{"compound": "intermediate in the aqueous oxidation of the Ge-Ge bond of Ge(GeH3)(OH)F-GeH3 (a cluster model of germanium) by HO2⁻", "system": "3 further explicit waters, etchant at 1 mol/L, multistep oxidation; at this point: adduct", "method": "ωB97M-V/SMD//B3LYP-D4", "Ge-Ge Wiberg bond order (bond to the leaving group)": 0.91, "intrinsic atomic orbital charge on the central Ge [e]": 0.96, "intrinsic atomic orbital charge on the leaving Ge [e]": 0.23}
{"compound": "the third transition state in the aqueous cleavage of the Ge-Ge bond of Ge(OH)F2-GeH3 (a cluster model of germanium) by HF2⁻", "system": "3 further explicit waters, etchant at 1 mol/L, associative path; at this point: Ge-Ge breaks and H transfer", "method": "ωB97M-V/SMD//B3LYP-D4", "Ge-Ge Wiberg bond order (bond to the leaving group)": 0.05, "intrinsic atomic orbital charge on the central Ge [e]": 1.90, "intrinsic atomic orbital charge on the leaving Ge [e]": -0.39}
{"compound": "intermediate in the aqueous oxidation of the Ge-Ge bond of GeH(OH)2-GeH3 (a cluster model of germanium) by H2O2 with HCl", "system": "3 further explicit waters, etchant at 1 mol/L, its parts already together, multistep oxidation; at this point: adduct", "method": "ωB97M-V/SMD//B3LYP-D4", "Ge-Ge Wiberg bond order (bond to the leaving group)": 0.94, "intrinsic atomic orbital charge on the central Ge [e]": 0.98, "intrinsic atomic orbital charge on the leaving Ge [e]": 0.31}
{"compound": "first intermediate in the aqueous cleavage of the Ge-Ge bond of Ge(GeH3)2F-GeH3 (a cluster model of germanium) by OH⁻", "system": "3 further explicit waters, etchant at 1 mol/L, associative path; at this point: adduct", "method": "ωB97M-V/SMD//B3LYP-D4", "Ge-Ge Wiberg bond order (bond to the leaving group)": 0.96, "intrinsic atomic orbital charge on the central Ge [e]": 0.46, "intrinsic atomic orbital charge on the leaving Ge [e]": 0.27, "Ge-O Wiberg bond order (new bond)": 0.53}